Calculated properties

compound & space group & case & method & lowest zone-centre optic mode frequency (negative when imaginary) [cm-1] \\
\hline
Ti3S2Se4 & No. 156 & (0001) in-plane biaxial strain of -1% & rVV10 & 24.88 \\